Calculated properties

Calculations on the reaction C2H7ClNSi* + H* → C2H8ClNSi at a full inhibitor layer of dichlorodimethylsilane (bound by SiMe2Cl2 + H* → SiC2H6Cl* + HCl; 2.6 per nm²) on a-Si$_{3}$N$_{4}$ surface bearing 4.3 NH$_{2}$ groups and 4.3 NH groups per nm² (1.16 nm² cell) with transition-state theory on ωB97M-V//r2SCAN+rVV10 (remark: r2SCAN+rVV10 missed its lab check on layers' densities and losses; its edge-sharing tetrahedra may be unusually reactive; one patch of a glass that a learned potential made; the products lie above the transition state; the slab has a lower form) yield a forward Arrhenius activation energy at 250 °C of 2.49 eV and a lg(k$_{forward}$/s⁻¹) at 250 °C of -10.9.

Calculations on the reaction C2H5O* → C2H4O + H* at a full inhibitor layer of ethanol (bound by EtOH + OH* → C2H5O* + H2O; 3.4 per nm²) on amorphous MoO3 with 4.1 OH per nm² (a model of molybdenum's native oxide) (1.46 nm² cell) with transition-state theory on r2SCAN+rVV10 (remark: this method missed its lab check on layers' densities and losses; an upper limit; from a constrained structure, not a true saddle; one patch of a glass that a learned potential made; with estimated vibrations) yield a forward Arrhenius activation energy at 250 °C of 1.17 eV, a log10(A/s⁻¹) for the forward reaction at 250 °C of 13.5 and a lg(k$_{forward}$/s⁻¹) at 250 °C of 2.2.